Simulation summary

With r2SCAN ΔSCF on r2SCAN+rVV10 geometries, we obtain for a W atom (in Cl5W; bonded to 5 Cl, and to O of the surface) of reacted WCl6 (split into Cl5W (on Hf and O) and Cl (on Hf)) on clean m-HfO2(-111) (coverage 0.76 per nm²) (remark: not checked against measurements; other products may be lower; less sure for a transition metal in a compound) an initial-state contribution to the tungsten 4f7/2 chemical shift from tungsten with 6 bonded chlorine neighbours in WCl6 vapour of -0.82 eV.